Calculated properties

Ba3Al6Ge2O16 in C2 by HSE06 -> calculated direct gap E_g^dir 5.83 eV, calculated band gap including spin-orbit coupling 5.75 eV
PbSiF6 in R-3m by HSE06 -> calculated direct gap E_g^dir 7.95 eV, calculated band gap including spin-orbit coupling 6.93 eV